First-principles data

Task: estimate the rev-vdW-DF2 result for cyclo[CCCHCHCH] adsorbed on Co/Si-terminated CoSi(100) precovered with 16.2 Si per nm² (1.17 nm² cell) (remark: the surface itself rearranges; the layer rearranges into a lower form than its reference; the layer is metastable).
Answer: shortest interfacial C–Si bond, adsorbate C to surface Si 1.85 Å, max. C-C bond length (adsorbate) 1.51 Å and r(C–H) within the adsorbate 1.09 Å

Q: What does LAK give for B_i in an Ru(0001)/a-HfO2/Ru(0001) stack (1.5 Å from the electrode's outer plane at interface 1, 10.5×10¹³ per cm²) (remark: one site in one model; only its sign was checked against measurements)?
A: The electron barrier shift (positive for an increase in effective work function) is -0.16 eV.

Task: estimate the DFT-HSE06 result for Si on Hf's site in HfSiO4 [I41/amd] (charge -1, spin 1/2, about C1 symmetry, nucleus: O with 1 Si at 1.61 Å and 1 Hf at 2.02 Å, 2.52 Å from the atom with the most spin).
Answer: p-projected spin magnetization within the atom's PAW sphere 0.020 electrons

Q: What does DFT (LDA) give for polar orthorhombic (Pca21) Hf0.25Zr0.75O2 with Ce on 3.12% of the cation sites (stress-free, one quasi-random Zr24Hf7CeO64 cell)?
A: The a-axis length is 5.215 Å, the b lattice parameter is 5.021 Å and the cell length c is 5.037 Å.

Q: What does PBE0-D3(BJ) give for the gas-phase reaction Pt(MeCp)Me3 → Pt(MeCp)Me2 + Me (remark: not checked against measurements)?
A: The bond dissociation enthalpy, ΔH_298 is 212.5 kJ mol⁻¹ and the reaction entropy at a temperature of 298 K and a pressure of 1 bar is 176 J/(mol K).

Task: estimate the DFT-r2SCAN result for NiAl(110)/SiO2(0001) coincidence interface (α-quartz, O-terminated), Cu on Ni site (one solute atom per 1.74 nm², matched at 15:8 surface cells, rotated by 30°, SiO2 strained by 2.9% and 0.8%) (remark: not checked against measurements; an idealized interface, with no sites tried inside the SiO2; the partner has distorted).
Answer: E_seg,min (from a substitutional site in bulk NiAl, negative if bound) -1.00 eV

Q: What does PBEsol ΔSCF on r²SCAN+rVV10 geometries give for an I atom (in HfI3; bonded to Hf; one of 3 alike) of the adsorbed product of the step Si-H* + HfI4 → Si-HfI3* + HI on Si(100)-(2×1), with one H on each dimer atom (coverage 0.85 per nm²) (remark: not checked against measurements; the product may have lower forms)?
A: The I 3d5/2 core-electron binding energy shift (ΔCEBE) relative to I bound to Hf in an isolated HfI4 molecule is -1.33 eV.

Q: What does r²SCAN+rVV10 give for trichloro(cyclopentadienyl)hafnium adsorbed on a full inhibitor layer of butanethiol (bound by BuSH → C4H9S* + ½ H2; 6.1 per nm²), less one molecule per cell, on clean copper (111) surface (1.48 nm² cell) (remark: not checked against measurements)?
A: The adsorption energy of the intact molecule, negative when bound is -0.58 eV.

Task: estimate the r²SCAN+SOC + Boltzmann transport with a constant mean free path result for BaTl4 [C2/m, #12] (r2SCAN structure, axes b < c < a) (remark: the same calculation in r2SCAN missed its lab check).
Answer: apparent carrier density 1/(e·abs(⟨R_H⟩)) at 295 K 6.25 ×10²² cm⁻³ and μ_Hall/ℓ (T = 295 K, MFP ℓ in nm) 0.237 cm²/(V s)

Q: What does DFT-r2SCAN give for the 14 Zn atoms in amorphous phase of In-Ga-Zn-O with 2:2:1 cation stoichiometry (defect-free, quenched sample 2) (remark: not checked against measurements; a learned potential made the glass)?
A: The standard deviation of the initial-state Zn 1s core-level shift across atoms is 0.25 eV, the most negative deviation of the initial-state zinc 1s binding energy from its mean is -0.29 eV and the ΔBE_max(Zn 1s) (initial-state approximation, referenced to the site average) is 0.45 eV.

Task: estimate the DFT-r2SCAN result for a Zn atom (bonded to 3 O; to 4 O without the defect; 2.51 Å from the defect) at an O vacancy (charge 0; the missing O was bonded to 2 Ga and 2 Zn; nearest metals Ga at 1.5 Å, Ga at 1.6 Å, Zn at 2.5 Å, Zn at 3.3 Å and Zn at 3.6 Å) in low-density amorphous structure of InGaZnO4 at 5.24 grams per cubic centimetre (remark: such values missed their lab check; a learned potential made the glass).
Answer: ⁶⁷Zn quadrupole coupling C_Q (eQV_zz/h) 53.7 MHz and quadrupolar asymmetry parameter η_Q 0.45

Task: estimate the detailed balance with unit sticking on rev-vdW-DF2 result for Al(CH3CH(CH2)CH3)2I adsorbed on a (110)-oriented, aluminum-terminated Al3Ta substrate (remark: this method missed its lab check on binding energies; some starts fell apart, so it may be short-lived).
Answer: log₁₀ of the desorption rate coefficient in s⁻¹ at 200 °C 1.6, log₁₀ of the desorption rate coefficient in s⁻¹ at 300 °C 4.6 and log₁₀ of the desorption rate coefficient in s⁻¹ at 400 °C 6.7

Task: estimate the PBEsol on r²SCAN+rVV10 geometries result for TiO2 in the rutile structure with La on 2 of the Ti sites and Li on 2 of the interstitial sites in 8 formula units (lowest arrangement found, stress-free, space group Ima2, the ideal rutile cell's axes a ≤ b) (remark: this method missed its lab check).
Answer: clamped-ion permittivity ε_∞,a 5.18, high-frequency dielectric constant along b 5.18 and optical dielectric constant along the c axis 5.31

Q: What does DFT-r2SCAN give for a water interstitial (H2O or 2 OH) in amorphous In-Ga-Zn oxide of atomic ratio In:Ga:Zn = 2:1:2 (at a site beside a void where it rests at charge 0 as two hydroxyls, with O bonded to Ga at 2.10 Å, Zn at 2.19 Å, In at 2.28 Å, and O bonded to Ga at 1.92 Å, Zn at 2.20 Å, In at 2.22 Å) (remark: a learned potential made the glass; not checked against measurements, and a related check on crystals missed; one site in one model)?
A: The ΔE(molecule → 2 OH) is -0.10 eV.

Q: What does rev-vdW-DF2 give for the reaction HCl* → Cl* + H* on Si-terminated C54-TiSi2(111) precovered with 7.3 Cl per nm² (1.36 nm² cell) (remark: this method missed its lab check on clean surfaces' barriers; the surface itself rearranges; an adsorbed state may be short-lived; the layer has a lower arrangement that the search missed; counts from the reactant's rearranged layer; the top may be too high, as its layer is in a higher form than the reactant's; may include a further rebuilding of the surface)?
A: The E_TS − E(separately adsorbed products) is 1.32 eV.

Q: What does DFT-r2SCAN give for polar orthorhombic (Pca21) Hf0.5Zr0.5O2 with Sr on 3.12% of the cation sites and compensating vacancies on 1.56% of the O sites ((111) film at -1% biaxial strain, one quasi-random Zr16Hf15SrO63 cell, single domain, axis 1 the long one and 3 along the polarization as counted from fluorite) (remark: not checked against measurements)?
A: The elastic tensor component C11 is 381 GPa, the elastic tensor component C22 is 384 GPa, the elastic tensor component C33 is 380 GPa, the elastic tensor component C23 is 127 GPa, the elastic tensor component C13 is 118 GPa and the elastic tensor component C12 is 149 GPa.

Q: What does ωB97M-V//ωB97X-D3(BJ) give for the gas-phase dissociative electron attachment e⁻ + i-C3F7OCH3 → CH3OC(CF3)2⁻ + F (parent molecule: heptafluoroisopropyl methyl ether) (remark: not checked against measurements)?
A: The thermodynamic threshold (T = 0 K) is 2.52 eV.

Q: What does DD-PBE0 give for H at an interstitial site in amorphous In-Ga-Zn oxide (In:Ga:Zn = 4:1:1 at. ratio) (remark: a learned potential made the glass; not checked against measurements)?
A: The SD over samples of ε(+1/-1) (most stable site for each charge, hydride only at q = -1) is 0.19 eV.

Task: estimate the B2GP-PLYP-D3(BJ)//ωB97X-D3(BJ) result for AlCl⁻ formation through loss of neutral NiPr2 in DEA to gaseous AlCl(NiPr2) (remark: not checked against measurements).
Answer: thermodynamic threshold (T = 0 K) 1.81 eV

Q: What does PBE0-D3(BJ)/SMD//B3LYP-D4 give for the aqueous oxidation of the Si-Si bond of Si(OH)3-SiH3 (a cluster model of silicon) by peracetic acid (3 further explicit waters, etchant at 1 mol/L, multistep oxidation) (remark: this method missed its lab check)?
A: The activation free energy at 25 °C (largest rise from the reactants or any earlier minimum) is 82.4 kJ mol⁻¹ and the log10 of the reaction rate per bond in 1/s from the Eyring equation at 25 °C with 1 M etchant is -1.6.

Task: estimate the PBEsol ΔSCF on r²SCAN geometries result for F on O's site in α-quartz SiO2 [P3221] (charge +1, atom: O with 2 Si at 1.58 to 1.64 Å, 2.6 Å from the defect) (remark: such values missed their lab check).
Answer: O 1s BE shift vs. pristine crystal 1.51 eV

Q: What does LC-ωPBE-D3(BJ)/SMD//B3LYP-D4 give for the aqueous cleavage of the Si-N bond of Si(OH)3-NH2 (a cluster model of silicon nitride) by water (helped by H2SO4) (3 further explicit waters, etchant at 1 mol/L, its parts already together, associative path) (remark: this method missed its lab check)?
A: The ΔG of the reactant complex vs. separated reactants (25 °C) is -19.5 kJ mol⁻¹, the ΔG of TS1 for Si-O bond formation at 25 °C with respect to the separate reactants is -8.7 kJ mol⁻¹, the G(first intermediate, adduct) − G(separated reactants) at 25 °C is -31.7 kJ mol⁻¹, the Gibbs free energy change from the isolated reactants to the second transition state (hydrogen transfer) at 25 °C is -23.6 kJ mol⁻¹, the G_rel of intermediate 2 (adduct, 25 °C, reference: reactants at infinite separation) is -21.5 kJ mol⁻¹ and the Gibbs free energy of TS3 (Si-N bond cleavage and H transfer) relative to the separated reactants at 25 °C is -1.7 kJ mol⁻¹.

Task: estimate the HSE06 ΔSCF on r²SCAN geometries result for a Zn atom (neighbours O at 1.89, 1.96 and 1.97 Å; H at 1.74 Å; nearest metal Zn at 2.96 Å; 1.74 Å from the defect) at an O vacancy holding one H (charge +1; as H on metal; the missing O was bonded to 2 In and 2 Zn; nearest metals In at 1.9 Å, Zn at 1.9 Å, In at 2.4 Å, Zn at 2.4 Å and Zn at 3.7 Å) in amorphous In-Ga-Zn oxide (In:Ga:Zn = 2:1:3) (remark: not checked against measurements; a learned potential made the glass; without the cell's charged background, about 0.2 eV higher per unit of positive charge).
Answer: ΔBE(Zn 2p) relative to the Zn mean in the defect-free film 0.39 eV

Task: estimate the r²SCAN ΔSCF on r²SCAN+rVV10 geometries result for a Mo atom (in F4Mo; bonded to 4 F, and to 3 O of the surface) of reacted MoF6 (split into F4Mo (on Al and O) and 2 × F (on Al)) on clean α-Al2O3(0001) slab (coverage 0.73 per nm²) (remark: its lab check passed, but had no case like this; its calibration, in a metal, may not carry over; other products may be lower; less sure, as electrons probably drifted into a level that the hole pulls down; functionals disagree widely; less sure for a transition metal in a compound).
Answer: Mo 3d5/2 core-level binding energy (CLBE, from the surface's pre-adsorption vacuum level, aligned to one measured peak) 239.28 eV

Q: What does transition-state theory on HSE06-D3(BJ)//r²SCAN+rVV10 give for the reaction Hf(NMe2)4 → Hf(NMe2)3* + NMe2* (Hf(NMe2)4 = tetrakis(dimethylamido)hafnium) at a full inhibitor layer of 3-hexyne (bound by hexyne + H* → C6H11*; 2.8 per nm²), less one molecule per cell, on Cu2O(100) with 5.6 bridging OH per nm² (a model of copper's native oxide) (1.43 nm² cell, gas at 10 Pa) (remark: not checked against measurements; a product has no bond to the surface, and might desorb; an unconfirmed saddle; the product can fall back, so it assumes a further step that takes 1 s; with estimated vibrations)?
A: The common logarithm of the net per-site reaction rate in s⁻¹ at 150 °C, competition from other reactions ignored is -13.4, the common logarithm of the net per-site reaction rate in s⁻¹ at 250 °C, competition from other reactions ignored is -14.1 and the common logarithm of the net per-site reaction rate in s⁻¹ at 350 °C, competition from other reactions ignored is -15.0.

Q: What does DFT-r2SCAN give for wurtzite GaN with Lu on 33.3% of the cation sites (stress-free, one quasi-random Ga32Lu16N48 cell) (remark: the same calculation in r2SCAN+rVV10 missed its lab check)?
A: The basal-plane high-frequency permittivity ε_∞,11, 3 ∥ c is 5.79 and the ε_∞ parallel to c is 5.93.

Task: estimate the DFT-r2SCAN result for an isolated [110] wire in vacuum, 0.83 nm in diameter, of Ta [Im-3m, #229] (14 atoms per repeat, 300 K, current along the wire) (remark: not checked against measurements; magnetic here, unlike the bulk, perhaps spuriously; functionals differ widely on its moments; very sensitive to the Fermi level).
Answer: ballistic Landauer conductance 3.21 G₀, area-specific ballistic conductance G_bal/A 0.459 ×10¹⁵ S/m², conductance per unit cross section relative to bulk in the ballistic limit 0.270, relative conductivity σ/σ_bulk (constant-τ approximation, same τ for both) 0.181 and proportion of the ballistic conductance G_bal in the spin channel with the higher transmission 52 %

Q: What does binary-encounter-Bethe (BEB) theory on Hartree-Fock orbitals with an ωB97M-V threshold give for gaseous V(NH2)2 (name: diamidovanadium) (remark: not checked against measurements; Hartree-Fock's electronic state may differ from DFT's)?
A: The total ionization cross section at an incident electron energy of 50 eV is 8.75 Å², the total ionization cross section at an incident electron energy of 70 eV is 9.30 Å², the total ionization cross section at an incident electron energy of 100 eV is 9.18 Å², the total ionization cross section at an incident electron energy of 200 eV is 7.53 Å², the total ionization cross section at an incident electron energy of 500 eV is 4.57 Å² and the total ionization cross section at an incident electron energy of 1000 eV is 2.81 Å².

Task: estimate the DFT-PBEsol result for one Mo atom coadsorbed with 0.25 monolayer of C on Ru(0001) (remark: not checked against measurements; the added element's arrangement is assumed).
Answer: minimum activation energy for surface diffusion by hopping 0.582 eV

Task: estimate the DLPNO-CCSD(T)/CBS//B3LYP-D4 plus ωB97M-V/SMD solvation with no outer waters result for the reaction [Al(HO2)2(H2O)4]⁺ + HO2⁻ ⇌ [Al(HO2)3(H2O)3] + H2O in water (ligand, in any protonation state: peroxide) (remark: the same calculation in ωB97M-V/SMD missed its lab check; the method's mean absolute error on like measurements is 9.5 log units).
Answer: log10 of the stability constant at 25 °C 13.8

Task: estimate the PBEsol on r²SCAN geometries result for one impact of a neutral 5 eV H atom on clean (110) surface of molybdenum (incident along the normal, on a line that passes 0.87 Å from Mo at the top and 0.84 Å from Mo 2.1 Å below the top, slab at 0 K, at the moment of the greatest force on the projectile) (remark: not checked against measurements; one trajectory, not a mean; leaves out the loss to the electrons, which may be larger).
Answer: relative potential energy (reference: substrate at rest, projectile far from the surface) 1.00 eV

Q: What does rev-vdW-DF2//r²SCAN+rVV10 give for the O3/anatase TiO2(101) adsorption system with a bare substrate (coverage 0.86 per nm², intact)?
A: The adsorbate binding energy E_b (more negative = stronger binding) is -0.46 eV.